DFT results

formula; case; theory; remark; result
clean (110) facet of Mo; reaction Mo(MeCp)(CO)2(NO) → O* + C8H7MoNO2* (Mo(MeCp)(CO)2(NO) = dicarbonyl(methylcyclopentadienyl)(nitrosyl)molybdenum), 1.12 nm² surface unit cell, gas-phase pressure of 10 Pa; transition-state theory on rev-vdW-DF2//r2SCAN+rVV10; this method missed its lab check on sticking probabilities; "log10 of the reverse rate constant in s⁻¹ at 250 °C -22.1; log10 of the reactive sticking coefficient at 250 °C 0.0"
clean (110) facet of W; "reaction Zr(NMe2)4 → C8H23N4Zr* + H* (by C-H scission; Zr(NMe2)4 = tetrakis(dimethylamido)zirconium) at a full inhibitor layer of butanethiol (bound by BuSH → C4H9* + S* + ½ H2; 2.7 per nm²), less one molecule per cell,, 1.48 nm² surface unit cell, gas-phase pressure of 10 Pa"; transition-state theory on r2SCAN+rVV10; "not checked against measurements; from a constrained structure, not a true saddle; other bonds change too; the top may be a constrained point on the way into the layer; with estimated vibrations"; "log10 of the reverse rate constant in s⁻¹ at 250 °C 4.5; log10 of the reactive sticking coefficient at 250 °C -1.4"
OH-terminated amorphous Al2O3 (7.2 OH nm⁻²); reaction O-H* + SiHCl3 → O-SiHCl2* + HCl, 1.11 nm² surface unit cell, gas-phase pressure of 10 Pa; transition-state theory on ωB97M-V//r2SCAN+rVV10; "r2SCAN+rVV10 missed its lab check on sticking probabilities; one patch of a glass that a learned potential made; other bonds change too; the slab has a lower form"; "log10 of the reverse rate constant in s⁻¹ at 250 °C 5.8; log10 of the reactive sticking coefficient at 250 °C 0.0"
bare Ru(0001); "reaction Hf(NO3)4 → HfN4O12* (with its ring open) at a full inhibitor layer of aniline (bound by aniline → C6H6N* + ½ H2; 1.9 per nm²), less one molecule per cell,, 1.57 nm² cell, gas at 10 Pa"; transition-state theory on optB88-vdW//r2SCAN+rVV10; "not checked against measurements; from a constrained structure, not a true saddle; other bonds change too; with estimated vibrations"; log10 of the reverse rate constant in s⁻¹ at 250 °C -19.8
OH-terminated amorphous HfO2 (6.7 OH nm⁻²); "reaction Zr(NMe2)4 → ZrC8H24N4(H)* (in which the surface's O-H bond parts, with what it took from the surface in brackets; Zr(NMe2)4 = tetrakis(dimethylamido)zirconium), 1.19 nm² surface unit cell, gas-phase pressure of 10 Pa"; transition-state theory on HSE06-D3(BJ)//r2SCAN+rVV10; "r2SCAN+rVV10 missed its lab check on sticking probabilities; from a constrained structure, not a true saddle; one patch of a glass that a learned potential made; with estimated vibrations"; "log10 of the reverse rate constant in s⁻¹ at 250 °C 7.1; log10(r_fwd / s⁻¹) per site at 250 °C, reverse reaction neglected 4.1"
pristine (100) surface of TiN; "reaction Mo(NMe2)4 → C8H23MoN4* + H* (by C-H scission, on the surface's metal atoms; Mo(NMe2)4 = tetrakis(dimethylamido)molybdenum), 1.16 nm² surface unit cell, gas-phase pressure of 10 Pa"; transition-state theory on rev-vdW-DF2//r2SCAN+rVV10; "this method missed its lab check on sticking probabilities; crowded by its periodic images; other bonds change too; the path was followed in a higher electronic state"; log10 of the reverse rate constant in s⁻¹ at 250 °C 6.9